Q: What does rev-vdW-DF2 give for O substituting for one Ru atom at a depth of 4.2 Å in Ru(0001) (O does not stay on-site when relaxed) (remark: this method missed its lab check on pure metals)?
A: The incorporation energy of O in place of Ru (vs. gaseous H2O less H2 for O, crystalline Ru for the removed atom) is 3.78 eV.

Q: What does r2SCAN+rVV10 on rescaled rev-vdW-DF2 geometries give for the Ru_Mo defect 1.5 Å beneath the Si-terminated (110) surface of Mo3Si (remark: the same calculation in rev-vdW-DF2 missed its lab check on pure metals)?
A: The energy to replace one molybdenum atom with ruthenium using the elemental solids as reservoirs is 0.33 eV and the ΔE_seg (this site minus the equivalent site at 4.1 Å depth) is -0.15 eV.

Q: What does BEEF-vdW on rescaled rev-vdW-DF2 geometries give for Sb in place of one Rh atom in the top plane of the Rh(100) surface (remark: the same calculation in rev-vdW-DF2 missed its lab check on pure metals)?
A: The E_subst for Sb replacing Rh, with μ(Sb) = E(SbH3, gas) − (3/2)E(H2, gas) and μ(Rh) = E(solid Rh) per atom is -3.37 eV and the ΔE_seg (this site minus the equivalent site at 3.7 Å depth) is -1.61 eV.

Q: What does BEEF-vdW on rescaled rev-vdW-DF2 geometries give for Sc in place of one Si atom in the top plane of the Si-terminated C54-TiSi2(111) surface (axes a < b < c) (remark: the same calculation in rev-vdW-DF2 missed its lab check on pure metals; the clean surface is partly reconstructed)?
A: The energy to replace one silicon atom with scandium using the elemental solids as reservoirs is 0.10 eV and the ΔE_seg (this site minus the equivalent site at 4.4 Å depth) is -0.90 eV.

Task: estimate the rev-vdW-DF2 result for Al_W in WSi2(112) (tetragonal, Si-terminated, site depth 3.1 Å) (remark: this method missed its lab check on pure metals).
Answer: energy to replace one tungsten atom with aluminum using the elemental solids as reservoirs 1.98 eV and ΔE_seg (this site minus the equivalent site at 5.1 Å depth) -0.22 eV

Q: What does RPBE on rescaled rev-vdW-DF2 geometries give for substitutional Br at the Ni site 4.0 Å below the Ni/Si-terminated NiSi(111) surface (lattice constants ordered b < a < c) (remark: the same calculation in rev-vdW-DF2 missed its lab check on pure metals; metastable, as a structure with a displaced host atom lies over 1 eV lower)?
A: The formation energy of substitutional Br on the Ni site, with μ_Br from gas-phase HBr − ½ H2 and μ_Ni from ferromagnetic bulk Ni is 5.68 eV.

Q: What does rev-vdW-DF2 give for Cl in place of one Ti atom 2.2 Å below the TiN(100) surface (Cl does not stay on-site when relaxed) (remark: this method missed its lab check on pure metals; metastable, as the impurity lies over 1 eV lower away from the site)?
A: The E_sub (Cl from HCl(g) − ½H2(g), Ti to Ti(s)) is 9.51 eV.

Q: What does RPBE on rescaled rev-vdW-DF2 geometries give for Ta in place of one Si atom in the top plane of the Ru/Si-terminated CsCl-type RuSi(110) surface (remark: the same calculation in rev-vdW-DF2 missed its lab check on pure metals)?
A: The energy to replace one silicon atom with tantalum using the elemental solids as reservoirs is 0.52 eV and the ΔE_seg (this site minus the equivalent site at 4.2 Å depth) is 0.06 eV.

Q: What does r2SCAN+rVV10 on rescaled rev-vdW-DF2 geometries give for Ta in place of one Si atom 5.1 Å below the Si-terminated PtSi(011) surface (axes b < a < c) (remark: the same calculation in rev-vdW-DF2 missed its lab check on pure metals)?
A: The energy to replace one silicon atom with tantalum using the elemental solids as reservoirs is 1.95 eV.

Q: What does r2SCAN+rVV10 on rescaled rev-vdW-DF2 geometries give for Br in place of one Si atom 5.4 Å below the Sc-terminated ScSi(010) surface (axes c < a < b) (remark: the same calculation in rev-vdW-DF2 missed its lab check on pure metals)?
A: The E_sub (Br from HBr(g) − ½H2(g), Si to Si(s)) is 1.47 eV.

Q: What does r2SCAN+rVV10 on rescaled rev-vdW-DF2 geometries give for a single O_Al defect in the first atomic layer of Al3Sc(111) (Al/Sc termination) (O does not stay on-site when relaxed) (remark: the same calculation in rev-vdW-DF2 missed its lab check on pure metals; metastable, as a structure with a displaced host atom lies lower)?
A: The incorporation energy of O in place of Al (vs. gaseous H2O less H2 for O, crystalline Al for the removed atom) is -0.46 eV and the ΔE_seg (this site minus the equivalent site at 4.9 Å depth) is -0.88 eV.

Task: estimate the RPBE on rescaled rev-vdW-DF2 geometries result for F substituting for one Nb atom at a depth of 4.6 Å in Nb(110) (F does not stay on-site when relaxed) (remark: the same calculation in rev-vdW-DF2 missed its lab check on pure metals).
Answer: E_sub (F from HF(g) − ½H2(g), Nb to Nb(s)) 2.17 eV

Task: estimate the BEEF-vdW on rescaled rev-vdW-DF2 geometries result for O substituting for one Cu atom at a depth of 3.6 Å in Cu(100) (O does not stay on-site when relaxed) (remark: the same calculation in rev-vdW-DF2 missed its lab check on pure metals).
Answer: incorporation energy of O in place of Cu (vs. gaseous H2O less H2 for O, crystalline Cu for the removed atom) 2.64 eV and ΔE_seg (this site minus the equivalent site at 5.4 Å depth) 0.07 eV

Q: What does r2SCAN+rVV10 on rescaled rev-vdW-DF2 geometries give for one Al atom filling a single Si vacancy 4.4 Å beneath the Co/Si-terminated (100) facet of CoSi (remark: the same calculation in rev-vdW-DF2 missed its lab check on pure metals; the slab may have a lower magnetic state; the clean slab may be magnetic)?
A: The energy to replace one silicon atom with aluminum using the elemental solids as reservoirs is 0.05 eV.

Task: estimate the RPBE on rescaled rev-vdW-DF2 geometries result for Al in place of one Si atom in the top plane of the Si-terminated NiSi2(111) surface (remark: the same calculation in rev-vdW-DF2 missed its lab check on pure metals).
Answer: energy to replace one silicon atom with aluminum using the elemental solids as reservoirs -0.21 eV and ΔE_seg (this site minus the equivalent site at 4.6 Å depth) 0.53 eV

Task: estimate the RPBE on rescaled rev-vdW-DF2 geometries result for substitutional Mo at a top-layer Si site of the Si-terminated ZrSi2(021) surface (axes c < a < b) (remark: the same calculation in rev-vdW-DF2 missed its lab check on pure metals).
Answer: energy to replace one silicon atom with molybdenum using the elemental solids as reservoirs 2.58 eV and ΔE_seg (this site minus the equivalent site at 5.6 Å depth) 0.64 eV